First-principles data

[r2SCAN+rVV10] amorphous SiO2 with 4.1 OH per nm², reaction WCl5 → WCl4* + Cl*, 1.45 nm² cell (remark: this method missed its lab check on barriers; one patch of a glass that a learned potential made; the slab has a lower form): energy barrier with respect to the adsorbed state = 3.01 eV, energy of the transition state with respect to the separated reactants = 1.85 eV